First-principles data

## YAgSn (P6₃mc, No. 186)
PBE results
theoretical band gap: 0.00 eV